{"compound": "fcc Cu(111) / Y-terminated C15 Al2Y(111) junction", "system": "from bottom to top, interface supercell of 19:4 surface cells, strain no more than 0.4%, close-packed rows 23° off those of the crystal before", "method": "LAK + Landauer transport", "remark": "the same calculation in r2SCAN missed its lab check on sharp joins of pure metals; an idealized interface", "RA [fΩ m²]": 1.85, "average electron reflection coefficient, incident from the bottom Cu [%]": 74.4, "mean interface reflection probability for electrons from the upper Al₂Y [%]": 30.8, "Landauer conductance per unit area [×10¹⁵ S/m²]": 0.2850}
{"compound": "(2×1) structure of the clean Si₀.₇₅Ge₀.₂₅(001) surface", "system": "reaction GeH4(g) → GeH3* + H* (dissociative adsorption) at the two atoms of one dimer (bare Si and bare Si), 2.41 nm² supercell", "method": "rev-vdW-DF2//r2SCAN+rVV10", "remark": "not checked against measurements; one random arrangement of the alloy", "precursor-state adsorption energy before reaction (negative = bound) [eV]": -0.49, "reaction energy relative to the separated reactants [eV]": -2.11}
{"compound": "amorphous InGaZnO4 (cooled at 270 K/ps)", "system": "O atom (neighbours Ga at 1.92 Å (which has 4 O), Zn at 2.03 Å (4 O), Zn at 2.07 Å (3 O), In at 2.12 Å (5 O); 2.48 Å from the defect) at an O vacancy (charge 0; the missing O was bonded to 2 In and 1 Zn; nearest metals Zn at 1.7 Å, In at 1.9 Å, In at 2.4 Å, Zn at 2.9 Å and Zn at 3.1 Å)", "method": "r2SCAN with a full core hole", "remark": "such values missed their lab check; a learned potential made the glass", "O K-edge XANES onset shift (same atom, with defect minus without) [eV]": -0.54, "O K-edge NEXAFS centroid shift referenced to the same atom without the defect [eV]": -0.26}
{"compound": "adsorbed CCHCHC on Al-terminated θ-CuAl₂(001)", "method": "rev-vdW-DF2", "sum of net atomic Bader charges over the adsorbate [e]": -3.79, "ΔΦ upon adsorption (1 adsorbate per 1.46 nm²) [eV]": 0.03, "highest harmonic wavenumber of the adsorbate [cm-1]": 3003}
{"compound": "formation of HCO* and H* from HCHO* on the Mo/N-terminated β-Mo₂N(001) slab", "method": "r2SCAN+rVV10//rev-vdW-DF2", "remark": "not checked against measurements", "reaction energy with each species adsorbed separately [eV]": -0.04}
{"compound": "w-AlN:La with La at 16.7% of cation sites, located in every other (0001) cation plane", "system": "no external stress, supercell composition Al₄₀La₈N₄₈", "method": "LDA", "longitudinal bulk acoustic wave velocity along the c axis, open circuit [km s⁻¹]": 8.73}
{"compound": "IrH(PF₃)₄* on Al/Ir-terminated IrAl(110)", "method": "optB88-vdW//rev-vdW-DF2", "remark": "the same calculation in rev-vdW-DF2 missed its lab check on binding energies", "adsorption Gibbs free energy ΔG_ads(T, p) at T = 200 °C and p = 10 Pa, harmonic approximation [eV]": 0.62, "adsorption Gibbs free energy ΔG_ads(T, p) at T = 300 °C and p = 10 Pa, harmonic approximation [eV]": 0.90, "adsorption Gibbs free energy ΔG_ads(T, p) at T = 400 °C and p = 10 Pa, harmonic approximation [eV]": 1.17}
{"compound": "monoclinic hafnium(IV) oxide", "system": "La-H pair (La_Hf–Hᵢ), charge -1, spin 1/2, about C1 symmetry, nucleus: O with 4 Hf at 2.09 to 2.38 Å, 2.18 Å from the atom with the most spin", "method": "r2SCAN on HSE06 geometries", "remark": "this charge is never the stable one; in a test radical the isotropic part was over 25% off the all-electron value", "¹⁷O A_iso [MHz]": -5.25, "uniaxial hyperfine constant b of the oxygen-17 nucleus (A∥ = a + 2b) [MHz]": -5.78}